First-principles data

crystal & symmetry & system & theory & remark & result & measured \\
\hline
AgK$_{3}$H$_{4}$ & Imm2, #44 & - & N12-SX & - & theoretical smallest direct gap 2.953 eV & - \\
rock salt TlCl & - & -2% biaxial strain parallel to (110) & PBEsol & without LO-TO splitting & highest zone-center phonon 94 cm⁻¹ & unstrained TlCl (Pm-3m): zone-centre TO phonon 63 cm⁻¹ (infrared reflectivity oscillator fit) \\
Ga$_{2}$Cr$_{5}$C$_{3}$ & R-3m, #166 & external pressure of 4 GPa & PBEsol & - & volume 10.1 Å³ per atom & - \\
ZrSeTe & I2$_{1}$2$_{1}$2$_{1}$, #24 & +1% strain along [010], no Poisson relaxation & M06-2X & - & onset of strong absorption (10 per μm) 4.255 eV; reflectance at 589 nm 15.87 %; refractive index at 589 nm 2.324; extinction coefficient at 589 nm 0.000; refractive index at 193 nm 2.162; extinction coefficient at 193 nm 1.650 & - \\
Al$_{3}$Co$_{2}$W$_{3}$ & P-62m, #189 & +2.4% biaxial strain parallel to (11-20) & r²SCAN+SOC & - & density of states within about 0.2 eV of the Fermi level 0.623 states/eV per atom; energy relative to the unstrained cell 15.65 meV/atom; mean in-plane stress, positive in tension 7.398 GPa & - \\
C$_{14}$H$_{8}$AgP$_{6}$O$_{2}$ & P-1, #2 & external pressure of 3 GPa & rev-vdW-DF2 & - & density of states within about 0.4 eV of the Fermi level 0.099 states/eV per atom & - \\
InGa4PSb4 & I-4 & on the lattice of InAl4PSb4 & GW (G0W0@HSE06) & - & theoretical band gap 1.05 eV & - \\
BiCu$_{2}$SbS$_{2}$Cl$_{4}$ & Amm2, #38 & - & r²SCAN+D3(BJ) & - & formation energy -0.72 eV per atom & - \\
Ca4Zr3O10 & I4/mmm & on the lattice of Sr4Zr3O10 & r2SCAN & - & median energy of the optical transitions 7.883 eV & - \\
Sc$_{2}$Se$_{3}$ & Immm, #71 & - & TM & - & theoretical band gap 0.61 eV & Sc2Se3 (Fddd): band gap 2.13 eV \\
Zr4Ti3Al5V4 & I4mm & - & PET-OMat-S (machine-learned potential) & without LO-TO splitting & highest zone-center phonon 359 cm⁻¹ & - \\
AuAgK$_{2}$Se$_{2}$ & P-6m2, #187 & - & HSE06 & - & bulk modulus 32 GPa & - \\